DFT-PBEsol predicts that Y7In3N2 in I4/mmm has a shear modulus of 43 GPa and a Young's modulus of 109 GPa.
DFT-r2SCAN predicts that the (010) InNb3O9 surface in P21 (remark: may be polar) has a surface energy of 0.99 J/m².
DFT-r2SCAN gives the (111) Ag2HgGeTeSe3 surface in Cm a surface energy of 0.26 J/m².
r2SCAN+rVV10 gives Rb2Pd3Se4 in Fddd an energy of formation of -0.81 eV per atom.
G₀W₀@r2SCAN gives W2GeAs3 in P-4m2 a lifetime of electrons at 2 eV by G0W0 of 3.9 fs, an inelastic mean free path of electrons at 2 eV by G0W0 of 1.7 nm, an inelastic mean free path of electrons at 5 eV by G0W0 of 0.7 nm, a lifetime of holes at 2 eV by G0W0 of 7.9 fs and an inelastic mean free path of holes at 2 eV by G0W0 of 3.6 nm.
DFT-r2SCAN gives the (30-32) Hf2TaB6 surface in P6/mmm a work function of 4.12 eV.
phonons alone in r2SCAN, at 300 K predicts that Sr3In11 in Immm has a mean free path of electrons at 300 K in r2SCAN of 6.2 nm.
r2SCANh gives InAlN2 in Pna21 a calculated band gap of 2.75 eV. Experimentally, Al0.5In0.5N (alloy, wurtzite, P63mc) has an optical gap of 2.56 eV (film, sputtered on sapphire, degenerate n-type 10^20-10^21 cm-3, Burstein-Moss shifted).
r2SCAN+rVV10 gives CsHg2Cl5 in P21/m (remark: without LO-TO splitting) a top optical phonon of 346 cm⁻¹.
DFT-r2SCAN gives Ag6Zn7 in I4/mmm a shear modulus of 27 GPa and a Young's modulus of 74 GPa.
DFT-r2SCAN gives lead dioxide in Pnma an energy of formation of -0.90 eV per atom. Experimentally, PbO2 (plattnerite, P42/mnm) has a formation enthalpy of -274.4 kJ/mol (298.15 K).
DFT-r2SCAN predicts that defect chalcopyrite zinc thiogallate in I-4 has an electronic permittivity by r2SCAN of 5.51.